Calculated properties

According to PET-OMAD-S+D3(BJ) (machine-learned potential), lead zirconate titanate 50/50 (Pb2ZrTiO6) [P4mm, no. 99] (1/1 superlattice) has a volume of 13 Å^3/atom.

According to PBE+D3(BJ), a 2D form of MnBi2Te4 (2L, θ = 180°, Te atop Bi) (remark: doubtful) has an IP of 4.6 eV.

According to r2SCAN+rVV10, a 2D form of molybdenum(IV) telluride (MoTe2) (180°-twisted bilayer, Te-on-Te stacking) has a bilayer E_bind per unit area of 0.210 J/m2.

According to PBEsol, RbLaHfZrO6 [Cm, no. 8] (1/1 superlattice) has an electron effective mass m* of 0.72 m_0.

At the PBEsol level, WAl5 [P6322, no. 182] shows a lattice parameter along the a axis of 4.881 Å, a c of 8.836 Å, a mass density of 5.806 g cm⁻³, a ⟨d_NN⟩ of 2.740 Å and an avg. distance from W to its 12 NNs of 2.777 Å. In experiments on WAl5 (P63), the density is 5.742 g/cm³ (X-ray).

According to vdW-DF-cx, Mg3Sb2As2P2 [P-42m] (2 + 2 superlattice) has a volume of 27 Å^3/atom.

According to GW (G0W0@PBE), ordered In0.5Al0.5N [P3m1, no. 156] has a calculated E_gap of 1.9 eV. As measured, In0.5Al0.5N (alloy, wurtzite, P63mc) has an optical gap of 2.56 eV (film, sputtered on sapphire, degenerate n-type 10^20-10^21 cm-3, Burstein-Moss shifted).

At the r2SCAN+rVV10 level, WMoSe4 [P-6m2] (remark: doubtful: it includes the strain energy of another functional's geometry) shows a formation energy from the elements of -0.7 eV atom⁻¹.

According to WC, Zr2CN [P-3m1, no. 164] (1/1 superlattice) has a calculated E_gap of 0.0 eV.

According to PBE, AlInGa2N2As2 [Pmm2] (2 + 2 superlattice) has a volume of 18 Å^3/atom.

At the HSE06 level, TiNbCrN3 [P-3m1] shows a max. atomic spin moment m_s of 2.758 Bohr magnetons.

At the PET-OMat-S (machine-learned potential) level, SrLaPd4Ge4 [P4/mmm, no. 123] (1/1 superlattice) shows a volume of 20 Å^3/atom.

According to PBE, Ti2PI [P-6m2, no. 187] has an elastic stiffness constant C33 of 170.3 GPa, an elastic stiffness constant C44 of 62.97 GPa, a largest normal-mode wavenumber at the simulation cell's Brillouin-zone center of 343.1 cm^-1, a Poisson's ratio from the Hill-averaged bulk and shear moduli of 0.238, a polycrystalline P-wave velocity of 5.239 km/s and a transverse sound velocity v_t of the polycrystalline aggregate of 3.073 km/s.

According to PBE+D3(BJ), a 2D form of titanium disulphide (TiS2) (2L, θ = 180°, S atop Ti) has a vacuum work function of 5.8 eV.

At the SevenNet-0 (machine-learned potential) level, NaLiMgGeO4 [Cm, no. 8] (1/1 superlattice) shows a formation energy from the elements of -2.1 eV atom⁻¹.

At the vdW-DF2 level, a 2D form of HfSeTe (remark: doubtful) shows an IP of 5.3 eV.